Calculated properties

GeAsSe in Pnna, sheet, 1 layer | HSEsol | ionization energy 6.30 eV
MnS2 (manganese disulfide) in Pa-3, No. 205, iron on the manganese site, 25% Fe substitution | GGA-PBE | lattice constant a 5.493 Å | mean distance from the doped site to its 6 nearest neighbours 2.272 Å | change in volume per atom -1.409 %
Pt3PdS4 in Fmmm, No. 69 | r²SCAN | hole mass (harmonic mean over directions) 0.484 m_e | shear modulus (Hill average) 31.89 GPa | Young's modulus (Hill average) 88.69 GPa | energy of mixing from PtS and PdS in the P42/mmc structure -0.964 meV/atom | Poisson's ratio (Hill average) 0.391 | longitudinal speed of sound in a polycrystal 4.420 km/s
rutile HfO2 in P42/mnm, (110) surface, 3.5 Å film | r2SCAN+rVV10 | work function 5.95 eV; vs experiment: HfO2 (phase not stated): work function 2.82 eV (apparent (Richardson) work function, above 1500 K, thermionic emission)
ordered Ge0.25Si0.75O2 in Immm, No. 71, (001) facet, film thickness 9.1 Å | DFT-LDA (remark: doubtful: it includes the strain energy of another functional's geometry) | surface energy 1.56 J/m²
TiCs2BrICl4 in I4mm, No. 107, (100) facet, film thickness 7.4 Å | r²SCAN | electron affinity 4.69 eV
SnHf2SiO8 in I-4m2, No. 119 | GGA-PBEsol | theoretical widest gap near the Fermi level 3.470 eV | theoretical gap between filled and empty levels 3.470 eV
rock-salt barium oxide, (110) facet, film thickness 11.9 Å | PBE+D4 | electron affinity 1.07 eV; vs experiment: BaO (Fm-3m): electron affinity 1 eV (single crystal, approximate value, optical)
ordered InTe0.5Se0.5 in R3m, No. 160, nanosheet, 2 layers thick | PBE+D3(BJ) (remark: doubtful) | ionization energy 5.54 eV
Al2In2AsPSb2 in Pm, No. 6 | PBEsol+D3(BJ) (remark: doubtful: it includes the strain energy of another functional's geometry) | energy of mixing from InAlAsSb and InAlPSb in the Pm structure 6.681 meV/atom
ordered Hf0.25Zr0.75O2 in P-4m2, No. 115, neutral vacancy on the zirconium sublattice (site 1 of 2), 48-atom supercell | revPBE | theoretical widest gap near the Fermi level 3.396 eV | theoretical gap between filled and empty levels 0.248 eV
ordered Sn0.5Ge0.25Si0.25 in P3m1, No. 156, gallium on the silicon site (next to 1 Si and 3 Sn), 12.5% Ga substitution | GGA-PBEsol | density of states within about 0.4 eV of the Fermi level 0.159 states/eV per atom
buetschliite (CaK2C2O6), neutral vacancy on the potassium sublattice, 33-atom cell, chemical potentials of the pure elements | DFT-LDA (remark: doubtful: it includes the strain energy of another functional's geometry) | formation energy 4.33 eV
W2Ti3Si3 in P6_3/mcm, No. 193 | PET-MAD-S 1.6 (machine-learned potential) | shear modulus (Hill average) 103.4 GPa | Young's modulus (Hill average) 260.9 GPa | elastic constant C11 350.0 GPa | elastic constant C12 145.9 GPa | elastic constant C13 62.65 GPa | elastic constant C33 403.5 GPa
Al4BAs5 in Cm, No. 8 | PBE0 | theoretical widest gap near the Fermi level 1.842 eV | theoretical gap between filled and empty levels 1.842 eV
ordered FeSe0.5S0.5, nanosheet | r²SCAN (remark: doubtful) | work function 4.69 eV
Ge3Sn2SiN8 in Pm | MACE-MPA-0 (machine-learned potential) | bulk modulus 133 GPa
ZrMgLi2O4 in I-4m2, No. 119, (100) facet, film thickness 8.4 Å | GGA-PBEsol | electron affinity 1.52 eV
D03 Fe3Co in Fm-3m, (110) surface, 8.0 Å film | r2SCAN+rVV10 | density of states within about 0.2 eV of the Fermi level 0.602 states/eV per atom | spin polarisation near the Fermi level -71.46 % | largest spin moment on one atom 2.950 μB
zinc-blende CdTe in F-43m, Cu substituting for Cd, 1 in 16 | GGA-PBEsol | substitution energy 1.12 eV
BaCO3 (barium carbonate) in C2/m, No. 12, (100) facet, film thickness 6.7 Å | GGA-PBEsol | ionization energy 5.40 eV
NiRuSi2 in P2_1, No. 4, (001) facet, film thickness 4.6 Å | PW91 (remark: doubtful: it includes the strain energy of another functional's geometry) | surface energy 1.66 J/m²
thortveitite-type indium disilicate, (110) facet, film thickness 10.4 Å | HSE06@PBE | electron affinity 4.53 eV
layered MoLiO2 in R-3m, No. 166, (11-20) facet, film thickness 4.1 Å | GGA-PBEsol | mean distance to the nearest neighbour 2.002 Å | distance between the film's outermost nuclei 2.824 Å | shortest distance between two atoms 1.977 Å
Ti2CN in P4/mmm, No. 123, (110) facet, film thickness 10.7 Å | GGA-PBE | surface energy 1.40 J/m²
Cd3SeTe2 in P3m1, No. 156, neutral vacancy on the selenium sublattice, 24-atom cell, chemical potentials of the pure elements | PBE+D3 (remark: doubtful: it includes the strain energy of another functional's geometry) | formation energy 2.89 eV
LaRbF4 in R-3m, No. 166 | DFT-LDA | lattice constant a 4.152 Å | lattice constant c 21.31 Å | density 4.703 g/cm³ | mean distance to the nearest neighbour 2.398 Å | shortest distance between two atoms 2.252 Å
Co (cobalt) in Fd-3m, No. 227, (111) facet, film thickness 5.6 Å | GGA-PBEsol | magnetic moment 1.72 μB per atom
SnNb2S in Imm2, No. 44 | GGA-PBEsol | volume 18.0 Å³ per atom
HfN (hafnium nitride) in P6_3/mmc, No. 194 | GGA-PBEsol | density of states within about 0.2 eV of the Fermi level 0.254 states/eV per atom
HfTaC2 in P4/mmm, (110) surface, 9.1 Å film | BLYP | theoretical band gap 0.00 eV
OsCuO3 in R-3c, No. 167 | SevenNet-0 (machine-learned potential) | formation energy -0.75 eV per atom